Calculated properties

With PBEsol ΔSCF on r²SCAN+rVV10 geometries, we obtain for a C atom (bonded to 2 H, N and C; one of 4 alike) of intact adsorbed Hf(NEtMe)4 on amorphous SiO2 with 4.1 F per nm² (coverage 0.69 per nm²) (remark: not checked against measurements; one small patch, and a learned potential made the glass; the surface is metastable, as it has a lower form) a ΔBE(C 1s) vs. gas-phase TEMAHf (reference C bonded to 2 H, N and C) of 0.47 eV. Calculations on a C atom (in C2H5S; bonded to 3 H and C) of reacted EtSH (split into C2H5S (on Hf) and H (on O)) on pristine am-HfO2 surface (coverage 0.84 per nm²) with r²SCAN ΔSCF on r²SCAN+rVV10 geometries (remark: not checked against measurements; one small patch, and a learned potential made the glass; other products may be lower) yield a C 1s XPS chemical shift from C bound to 3 H and one C in gas-phase CH3CH2SH of -1.17 eV, an initial-state part of the C 1s shift (relative to C bonded to 3 H and C in gaseous EtSH) of -0.12 eV and a final-state (screening) part of the C 1s shift (relative to C bonded to 3 H and C in gaseous EtSH) of -1.05 eV. Calculations on a C atom (bonded to 3 C and Pt) of intact adsorbed Pt(MeCp)Me3 on amorphous Al2O3 with 7.2 F per nm² (coverage 0.90 per nm²) with r²SCAN ΔSCF on r²SCAN+rVV10 geometries (remark: not checked against measurements; one small patch, and a learned potential made the glass; the surface is metastable, as it has a lower form) yield a core-level C 1s binding-energy shift (relative to C bonded to 3 C and Pt in gaseous Pt(MeCp)Me3) of 0.78 eV, an initial-state part of the C 1s shift (relative to C bonded to 3 C and Pt in gaseous Pt(MeCp)Me3) of 1.62 eV and a final-state (screening) part of the C 1s shift (relative to C bonded to 3 C and Pt in gaseous Pt(MeCp)Me3) of -0.84 eV.